BiHgO2I (space group Cmcm) by r²SCAN+rVV10 -> total magnetic moment per atom 0.00 μB per atom
Zr3Be4Si2 (space group P-62m) by DFT-r2SCAN -> total magnetic moment per atom 0.00 μB per atom
AgBiO2 (space group P21/m) by DFT-HSE06 -> total magnetic moment per atom 0.00 μB per atom
SrMoO3 (space group P21/m) by r²SCAN+U -> total magnetic moment per atom 0.00 μB per atom
PbMn2O3(CO3) (space group R3) by r²SCAN+rVV10 (remark: the magnetic order is undecided) -> total magnetic moment per atom 0.30 μB per atom
TlTaCl6 (space group F-43m) by DFT-PBE -> total magnetic moment per atom 0.00 μB per atom
Nb2MoBe2 (space group P4/mbm) by DFT-r2SCAN -> total magnetic moment per atom 0.00 μB per atom
NaMnGa2As (space group P4/nmm) by DFT-PBE -> total magnetic moment per atom 0.00 μB per atom
MnPdF5 (space group P-1) by DFT-r2SCAN -> total magnetic moment per atom 0.29 μB per atom
CaC2 (space group Immm) by DFT-r2SCAN -> total magnetic moment per atom 0.00 μB per atom
Cs2VAsO5 (space group Pma2) by DFT-r2SCAN -> total magnetic moment per atom 0.00 μB per atom
RbHgAuI6 (space group I-4m2) by HSEsol -> total magnetic moment per atom 0.00 μB per atom
Li5ScS4 (space group R3m) by DFT-r2SCAN -> total magnetic moment per atom 0.00 μB per atom
NH4PBr4 (space group P21) by r²SCAN+D4 -> total magnetic moment per atom 0.00 μB per atom
LiTlCl2 (space group I4/mcm) by r²SCANh -> total magnetic moment per atom 0.00 μB per atom
Al2Si3O8F2 (space group P1) by DFT-r2SCAN -> total magnetic moment per atom 0.00 μB per atom